Simulation summary

Formula	Case	Method	Result
β-gallia	Fe_Ga-Li_i, +1 charge state, spin-5/2, at the Ga site with 6 O neighbors at an average distance of 2.00 Å, near-C1 symmetry	DD-PBE0 on HSE06 geometries	net unpaired spin on all iron atoms combined 4.33 electrons; net unpaired spin on all gallium atoms combined 0.03 electrons; net unpaired spin on all lithium atoms combined 0.01 electrons; net unpaired spin on all oxygen atoms combined 0.63 electrons
wurtzite gallium(III) nitride	Fe_Ga-Sc_Ga, charge state +1, total spin 2, approximate point group C1	r2SCAN on HSE06 geometries	net unpaired spin on all iron atoms combined 3.51 electrons; net unpaired spin on all gallium atoms combined 0.14 electrons; net unpaired spin on all nitrogen atoms combined 0.34 electrons; net unpaired spin on all scandium atoms combined 0.01 electrons